DFT results

Compound  Space group  Case  Theory  Remark  Result
tetragonal Cd1 Li1 P1 S4  I$\bar{4}$  in the LiCdPSe$_4$ lattice  r2SCAN  -  lowest zone-center optical phonon frequency (negative if imaginary) 65.12 cm^-1; average ε$_∞$ 4.034; static refractive index n(0) averaged over directions 2.008; Δn (n$_e$ − n$_o$) 0.048
hexagonal Ge1 Pd1 Ti1  P$\bar{6}$2m  -  rev-vdW-DF2  -  lowest zone-center optical phonon frequency (negative if imaginary) 68.50 cm^-1
orthorhombic Pb4 S3 Se2 Sn1  Imm2  -  PBEsol  -  lowest zone-center optical phonon frequency (negative if imaginary) -82.80 cm^-1
trigonal Hf1 N6 V1 W4  P3m1  -  PET-OMat-S (machine-learned potential)  not the ground state  lowest zone-center optical phonon frequency (negative if imaginary) 42.74 cm^-1
hexagonal Ag3 Ga2 Sr1  P6/mmm  -  PET-OMAD-S (machine-learned potential)  -  lowest zone-center optical phonon frequency (negative if imaginary) 61.42 cm^-1
BiSb3P4O4  P1  -  MACE-MPA-0+D3(BJ) (machine-learned potential)  -  lowest zone-center optical phonon frequency (negative if imaginary) 35.08 cm^-1
rhombohedral Al5 As2 N1 P2  R3m  -  PBEsol  -  lowest zone-center optical phonon frequency (negative if imaginary) 52.58 cm^-1
tetragonal Cu2 O2 Sr1  I4$_1$/amd  (001) biaxial strain, ε = +1.5%  PBEsol  -  lowest zone-center optical phonon frequency (negative if imaginary) 55.92 cm^-1; direction-averaged lattice contribution to the thermal conductivity at 300 K 1.706 W/mK; lattice contribution to the thermal conductivity normal to the c axis at 300 K 1.538 W/mK; κ$_{ph}$ ∥ c at 300 K 2.043 W/mK; average lattice thermal conductivity of the isotopically pure crystal at 300 K 1.711 W/mK